Calculations on a (11-20) film of elemental silver (t ≈ 7 Å, outermost Ag atoms replaced with In) with GGA-PBE yield an average nearest-neighbor distance of 2.935 Å, a geometric thickness (center to center of the outermost atoms) of 6.314 Å and a shortest interatomic distance between a substituted site and the remainder of the film of 2.952 Å.